DFT results

Crystal; Case; Method; Remark; Result
clean (110) facet of Mo; "reaction Hf(NMe2)4 → C8H23HfN4* + H* (by C-H scission; Hf(NMe2)4 = tetrakis(dimethylamido)hafnium) at a full inhibitor layer of trimethoxy(propyl)silane (bound by Si(nPr)(OMe)3 → SiC5H13O2* + CH2O* + ½ H2; 2.0 per nm²), less one molecule per cell,, 1.54 nm² cell"; r2SCAN+rVV10; -; "Bader charge on the reacting Mo atom in the transition state 0.15 e; Bader charge on the reacting C atom in the transition state 0.04 e; Bader charge on the reacting H atom in the transition state -0.16 e"
hydroxylated hexagonal La2O3(0001) at a coverage of 10.0 OH per nm²; reaction O-H* + MoO2Cl2 → O-MoO2Cl* + HCl (first ligand exchange), 1.20 nm² cell; r2SCAN+rVV10; "the saddle covers only a later part of the step; the saddle may be that of another motion"; "Bader charge on the reacting Mo atom in the transition state 2.56 e; Bader charge on the reacting Cl atom in the transition state -0.34 e"
clean (110) facet of W; "reaction MoCl5 → MoCl4* + Cl* at a full inhibitor layer of iodoethane (bound by EtI → C2H4* + I* + ½ H2; 2.7 per nm²), less one molecule per cell,, 1.48 nm² cell"; r2SCAN+rVV10; "an unconfirmed saddle; the inhibitors move aside, over an unknown barrier; the reference layer relaxed to a lower form"; "Bader charge on the reacting Mo atom in the transition state 1.16 e; Bader charge on the reacting Cl atom in the transition state -0.59 e"
bare Pt(111); reaction MoO2Br2 → MoO2Br* + Br*, 1.07 nm² cell; r2SCAN+rVV10; its electronic state is in doubt; "Bader charge on the reacting Mo atom in the transition state 2.20 e; Bader charge on the reacting Br atom in the transition state -0.30 e"